Compound	Symmetry	Case	Method	Remark	Result
Mg₃CdTe₄	#215	bismuth-for-magnesium substitution, ordered phase of the alloy	r2SCAN+rVV10 with HSE06 band edges	-	zero-phonon energy for hole capture at a centre of charge 0 1.88 eV; relaxation energy E_rel (hole capture, initial charge 0) 0.82 eV; mean energy of the phonons coupled to hole capture by a centre of charge 0 11 meV; Huang–Rhys factor S (lower bound, hole capture, q = 0) 74.4; classical NMP hole-capture barrier (initial charge state 0) 0.34 eV; FWHM at 300 K of the luminescence from hole capture by a centre of charge 0 0.49 eV
reaction Mo(PhEt)2* → Mo(cyclo[C(CHCH3)CHCHCHCHCH])(PhEt)* + H* on Mo(321) precovered with 9.0 NH per nm²	-	1.67 nm² cell, PhEt: ethylbenzene	r2SCAN+rVV10//rev-vdW-DF2	the same calculation in rev-vdW-DF2 missed its lab check on clean surfaces' barriers; the layer rearranges into a higher form than its reference, and a lower one may exist; the search may have missed a lower arrangement of the layer	forward activation barrier from the adsorbed reactant 1.08 eV; apparent activation barrier, referenced to the gas-phase reactant 0.22 eV
reaction Hf(NH2)Cp2Cl2* → HfCp2Cl2* + NH2* on Hf/N-terminated HfN(100)	-	-	harmonic transition-state theory on optB88-vdW//rev-vdW-DF2	the same calculation in rev-vdW-DF2 missed its lab check on barriers; an adsorbate's ring lies on the surface, and has nearly left its metal	lg(k_fwd/s⁻¹) at 200 °C -2.1; lg(k_fwd/s⁻¹) at 300 °C 0.6; lg(k_fwd/s⁻¹) at 400 °C 2.4
ZrSiO4	I41/amd	interstitial As	r2SCAN	-	nearest-neighbor As-O distance (charge state +5) 1.65 angstrom; nearest-neighbor As-O distance (charge state +1) 1.98 angstrom; nearest-neighbor As-O distance (charge state -1) 2.03 angstrom; nearest-neighbor As-Si distance (charge state -3) 2.22 angstrom